Simulation summary

When tetragonal RuSrP (space group No. 129) is calculated with GAM, the density of states within about 0.2 eV of the Fermi energy is 0.518 states/eV per atom. When tetragonal FePdOTe (space group No. 129) (-0.5% [110] uniaxial strain) is calculated with HSE06 (remark: doubtful: it relaxed to a cell whose proportions differ from the given one's by over 8%), the density of states within about 0.2 eV of the Fermi energy is 0.277 states/eV per atom, the spin polarization near the Fermi level is -1.68 %, the largest on-site spin moment is 3.785 μ_B, the strain energy is 0.310 meV/atom and the longitudinal stress in uniaxial tension (+) or compression (−) is -1.183 GPa. We ran HSE12s on hexagonal PbSn2Si (space group No. 187) (keeping the Sn2GeSi lattice) and found that its density of states within about 0.2 eV of the Fermi energy is 0.145 states/eV per atom. We ran HSE06 on tetragonal Ge5C (space group No. 119) and found that its density of states within about 0.2 eV of the Fermi energy is 0.021 states/eV per atom. We ran AM05 on cubic Te (space group No. 221) (at 4.5 gigapascals) and found that its density of states within about 0.2 eV of the Fermi energy is 0.516 states/eV per atom, its average Fermi velocity is 16.60 10⁵ m/s, its directionally averaged bare plasma frequency is 11.38 eV and its direction-averaged ρλ is 6.335 10⁻¹⁶ Ω m². We ran TM on cubic AlSr (space group No. 221) (remark: doubtful) and found that its density of states within about 0.2 eV of the Fermi energy is 0.610 states/eV per atom and its average Fermi velocity is 6.665 10⁵ m/s. We ran HSE06 on cubic ZrSi (space group No. 225) and found that its density of states within about 0.2 eV of the Fermi energy is 0.193 states/eV per atom and its average Fermi velocity is 5.229 10⁵ m/s. When MgMnP (space group P4/nmm) is calculated with HSE06, the density of states within about 0.2 eV of the Fermi energy is 0.099 states/eV per atom, the spin polarization near the Fermi level is -96.48 % and the largest on-site spin moment is 3.959 μ_B. We ran vdW-DF-cx on HfTa2TiN2 (space group Pm) and found that its density of states within about 0.2 eV of the Fermi energy is 0.335 states/eV per atom. When Ni3PtAl4 (space group Pmmm) is calculated with r²SCAN, the density of states within about 0.2 eV of the Fermi energy is 0.343 states/eV per atom. We ran LDA on orthorhombic Cd3PdIr2 (space group No. 65) and found that its density of states within about 0.2 eV of the Fermi energy is 0.570 states/eV per atom. When monoclinic Ni2FeSe4 (space group No. 12) is calculated with PBEsol (remark: doubtful: it relaxed to a cell whose proportions differ from the given one's by over 8%), the density of states within about 0.2 eV of the Fermi energy is 0.765 states/eV per atom, the spin polarization near the Fermi level is -20.92 % and the largest on-site spin moment is 0.657 μ_B. When monoclinic SnHgAgCuSe2Te2 (space group No. 5) is calculated with r2SCAN+D3(BJ)+SOC, the density of states within about 0.2 eV of the Fermi energy is 0.063 states/eV per atom. We ran HSE06 on Fe2InB2 (space group Cmmm) (remark: not the ground state) and found that its density of states within about 0.2 eV of the Fermi energy is 0.152 states/eV per atom, its spin polarization near the Fermi level is -9.18 % and its largest on-site spin moment is 2.053 μ_B. When orthorhombic CuSrO2 is calculated with SG4, the density of states within about 0.2 eV of the Fermi energy is 0.173 states/eV per atom. When trigonal SiGe4C (space group No. 156) (at 3 gigapascals) is calculated with vdW-DF3-opt2, the density of states within about 0.2 eV of the Fermi energy is 0.090 states/eV per atom. We ran vdW-DF3-opt2 on tetragonal NiZr4Ge (space group No. 97) and found that its density of states within about 0.2 eV of the Fermi energy is 1.143 states/eV per atom. We ran HSE06 on Zr4SiC2Sb (space group P-6m2) and found that its density of states within about 0.2 eV of the Fermi energy is 0.390 states/eV per atom. When orthorhombic AlCuCoHf (space group No. 25) (keeping the TiCoCuAl lattice) is calculated with SOGGA, the density of states within about 0.2 eV of the Fermi energy is 0.588 states/eV per atom and the average Fermi velocity is 4.112 10⁵ m/s. We ran PBEsol on tetragonal PdSc3N (space group No. 140) and found that its density of states within about 0.2 eV of the Fermi energy is 1.069 states/eV per atom. We ran r²SCAN on Ti2CuAl3 (space group P3m1) and found that its density of states within about 0.2 eV of the Fermi energy is 0.598 states/eV per atom. We ran r²SCAN on hexagonal Ti2Hf (space group No. 189) and found that its density of states within about 0.2 eV of the Fermi energy is 0.821 states/eV per atom. When HfAuAl (space group P-62m) is calculated with optPBE-vdW, the density of states within about 0.2 eV of the Fermi energy is 0.380 states/eV per atom and the energy relative to the F-43m phase is -35.80 meV/atom. We ran r²SCAN on rhombohedral ordered Si2.5Ge1.5C (space group No. 160) (at 4 gigapascals) and found that its density of states within about 0.2 eV of the Fermi energy is 0.119 states/eV per atom.